DFT results

Calculations on the reaction N-SiHCl2* + H → N-SiCl2* + H2 (hydrogen abstraction by a radical; following N-H* + SiHCl3 → N-SiHCl2* + HCl; the grafted Si is bonded to one NH of the surface) on NH₂/NH-terminated β-Si₃N₄(0001) (6.0 and 6.0 nm⁻², respectively) (simulation cell of area 1.50 nm²) with r2SCAN+rVV10 (remark: no other adsorption site was searched) yield a zero-point vibrational energy (ZPVE) correction to the adsorption energy prior to reaction of 0.05 eV.

With r2SCAN+rVV10, we obtain for the etch step *GaF2 + HF(g) → *GaF2-F + H (on 1 As), where F is shared with Ga (HF splitting its H-F bond; once the site has reacted with 2 HF) on clean (110) facet of GaAs (in-plane cell area of 1.35 nm²) a zero-point contribution to the adsorption energy of the reactant of 0.04 eV and a change in zero-point energy from the separated reactants to the product of -0.01 eV.

With r2SCAN+rVV10, we obtain for the etch step *GaBr2 + HBr(g) → *GaBr2-Br + H (on 1 O) (HBr splitting its H-Br bond; once the site has reacted with 2 HBr) on pristine β-Ga₂O₃(010) (in-plane cell area of 1.37 nm²) (remark: the surface is metastable, as it has a lower form) a zero-point contribution to the adsorption energy of the reactant of 0.04 eV.

With r2SCAN+rVV10, we obtain for the reaction B2H6(g) → BH3* + BH3(g) (dissociative adsorption) at two neighbouring rebonded atoms at a step's foot (bare Ge and bare Ge) on stepped Si(001)-(2×1) with rebonded SB steps, H-terminated except at the reaction site (surface supercell of 4.73 nm²) a ZPE contribution to the adsorption energy of the precursor state before reaction of 0.01 eV and a ZPE contribution to the overall reaction energy, with reactants and products both at infinite separation of -0.25 eV.

Calculations on the reaction Si2H6(g) → SiH3* + SiH3* (dissociative adsorption) at two neighbouring top atoms (bare C and bare C) on otherwise H-terminated 4H-SiC(0001̄) (surface supercell of 0.98 nm²) with r2SCAN+rVV10 yield a ZPE contribution to the adsorption energy of the precursor state before reaction of 0.02 eV and a zero-point vibrational energy (ZPVE) correction to the reaction energy of the product relative to the separated reactants of 0.16 eV.

With r2SCAN+rVV10, we obtain for the ligand transfer F* + GeCl4 → Cl* + GeFCl3, which hands Cl to a top Mg atom (originally bonded to 5 F) on MgF2(110) (1.58 nm² cell) a zero-point energy contribution to the adsorption energy prior to reaction of 0 eV.

With r2SCAN+rVV10, we obtain for the etch step (*Si)2(*SiCl)SiCl + HCl(g) → (*Si)(*SiCl)SiCl2 + *SiH (HCl breaking the Si-Si back bond; doped with P; P in place of a subsurface Si, two bonds from the site) on chlorine-passivated Si(100)-2×1 surface with one chlorine atom on each dimer atom (in-plane cell area of 1.18 nm²) (remark: a state is metallic, and so sensitive to the k-mesh) a zero-point contribution to the adsorption energy of the reactant of 0 eV.

With r2SCAN+rVV10, we obtain for the etch step *GaBr2 + Br2(g) → *GaBr2-Br + Br (on 1 As), where Br is shared with In (Br2 splitting its Br-Br bond; once the site has reacted with 2 Br2) on clean In₀.₅Ga₀.₅As(110) slab (cell area 1.46 nm²) (remark: the alloy is an ordered stand-in; the reference surface relaxed to a lower form) a zero-point energy contribution to the adsorption energy prior to reaction of 0.02 eV and a zero-point vibrational energy correction to the reaction energy, separated reactants to product of 0.02 eV.

With r2SCAN+rVV10, we obtain for the etch step *In + *AsH2 + HBr(g) → *In-Br + AsH3(g) (HBr turning AsH2 into AsH3; once the site has reacted with 2 HBr) on bare InAs(110) (1.57 nm² cell) a zero-point contribution to the adsorption energy of the reactant of 0.02 eV and a zero-point vibrational energy (ZPVE) correction to the reaction energy, with reactants and products at infinite separation of 0.02 eV.

With r2SCAN+rVV10, we obtain for the ligand transfer F* + AlCl(CH3)2 → Cl* + AlF(CH3)2, which hands Cl to a top Al atom (originally bonded to 5 F; already with 1 Cl in place of as many F) on α-AlF3(01-12) at its fivefold site (1.92 nm² cell) (remark: other bonds change too) a zero-point energy contribution to the adsorption energy prior to reaction of 0.05 eV.

With r2SCAN+rVV10, we obtain for the reaction In(CH3)3(g) → In(CH3)2* + CH3* (dissociative adsorption; In(CH3)2 goes to the N atom and CH3 to the Al atom) at two top atoms that face each other across a trough (bare Al and bare N) on AlN(101̄0) clean surface (surface supercell of 1.23 nm²) a ZPE contribution to the adsorption energy of the precursor state before reaction of 0.00 eV and a zero-point vibrational energy (ZPVE) correction to the reaction energy of the product relative to the separated reactants of -0.01 eV.

With r2SCAN+rVV10, we obtain for the ligand transfer F* + CCl4 → Cl* + CFCl3, which hands Cl to a top Si atom (originally bonded to 3 O and 1 F) on crystalline SiO₂ in the α-cristobalite form, (101) face, with 4.9 F atoms/nm² (cell area 1.63 nm²) a zero-point energy contribution to the adsorption energy prior to reaction of 0.01 eV and a ZPE(separated products) − ZPE(separated reactants) of 0.01 eV.